Simulation summary

Cu interstitial near the amorphous SiO2/amorphous InGaZnO4 interface (0.2 Å from interface 2 in a-InGaZnO4, bonded to 4 O for q = +3 and to 2 O for q = +1) was studied in HSE06 hybrid DFT (remark: one site in one model; one charge is only metastable; the glass itself may hold the carrier; not converged with the cell's size; includes rebonding), where its E − EV of amorphous InGaZnO4 for the vertical +3 → +2 transition equals 0.88 eV, its relaxation energy after the vertical transition from charge +3 to +2 equals 1.17 eV and its offset ΔQ of the potential energy minima in the configuration coordinate diagram, +3/+2 equals 7.5 amu^½ Å.